First-principles data

formula; symmetry; case; method; remark; result
Ni(Me-amd)2 adsorbed on Al-terminated Ni2Al3(10-11); -; Me-amd: N,N'-dimethylacetamidinate; rev-vdW-DF2; some starts fell apart, so it may be short-lived; "ΔE_ZPE,ads 0.05 eV; Bader charge on the adsorbate (net) -3.00 e; adsorption-induced work function change at a coverage of one adsorbate per 1.93 nm² -1.07 eV; highest-frequency harmonic mode of the adsorbate 3056 cm⁻¹"
tetragonal Al₂SbAs; #115; magnesium atom occupying an aluminum lattice site, an ordered alloy; HSE; "a lower state may be missing; a further charge may be stable; not checked against measurements"; "max. stable charge state q 0.00 e; lowest stable charge state -1 e"
monoclinic HfO₂; #14; silicon atom occupying a hafnium lattice site adjacent to a tungsten atom occupying a hafnium lattice site, charge -2, spin 1, about C1 symmetry, nucleus: O with 1 Si at 1.67 Å and 2 Hf at 2.11 to 2.19 Å, 4.43 Å from the atom with the most spin; PBEsol on HSE06 geometries; may be spin-contaminated; "isotropic ¹⁷O hyperfine constant A_iso 28.4 MHz; axial component of the ¹⁷O hyperfine tensor, (A∥ − A_iso)/2 3.86 MHz; C_Q(¹⁷O) -3.05 MHz; spin-up minus spin-down electron count in the atom's Voronoi cell -0.048 electrons"
cubic MgZn₇Se₈; #216; silicon interstitial defect, an ordered alloy; HSE; "a lower state may be missing; a further charge may be stable; this method missed its lab check"; lowest stable charge state 0.00 e